First-principles data

## GaSb [F-43m], perfect screw dislocation, Burgers vector 1/2⟨110⟩, line along ⟨110⟩, lowest core structure found, dipole array with cores 21 Å apart
HSE06 on r2SCAN geometries results
remark: this method missed its lab check
highest filled level above the bulk valence band (with a bulk gap of 0.78 eV): 0.11 eV
lowest empty level above the bulk valence band (with a bulk gap of 0.78 eV): 0.64 eV

## AlSb (aluminum antimonide) [F-43m], Shockley partial with its Burgers vector at 90° to the dislocation line, Burgers vector 1/6⟨112⟩, line along ⟨110⟩, glide plane (111), core structure: glide set, with the single-period reconstruction, dipole array with cores 21 Å apart
r2SCAN meta-GGA results
remark: the same calculation in HSE06 missed its lab check; the cell has little or no gap, so it may not be converged
highest filled level above the bulk valence band (over both cores, with a bulk gap of 1.52 eV): 0.24 eV
lowest empty level above the bulk valence band (over both cores, with a bulk gap of 1.52 eV): 0.32 eV